HfZrCN (space group Pm) by DFT (PBE) => calculated electronic band gap 0.00 eV